Calculated properties

formula & case & method & remark & result \\
\hline
amorphous In-Ga oxide (In:Ga = 2:1) & O atom (bonded to 2 In and 1 Ga; 3.20 Å from the defect) at interstitial H (charge +1; as a hydroxyl; nearest metals In at 2.5 Å, In at 2.6 Å, In at 2.8 Å, Ga at 2.9 Å and In at 3.0 Å) & r²SCAN & such values missed their lab check; a learned potential made the glass; includes a lasting rearrangement of the glass & electric quadrupole coupling constant C_Q of the O-17 nucleus 3.50 MHz; asymmetry parameter of the nuclear quadrupole interaction 0.63 \\
gallium zinc oxide (amorphous, 1 Ga per 2 Zn) & sample 3, generated by quenching, no defect introduced & r2SCAN ΔSCF & such values missed their lab check; a learned potential made the glass & Δ[E_B(O 1s) − E_B(Ga 2p)] (mean binding energies, relative to crystalline β-Ga2O3) -0.10 eV; change in the average core-level separation E_b(O 1s) − E_b(Zn 2p) compared with the ZnO crystal -0.10 eV \\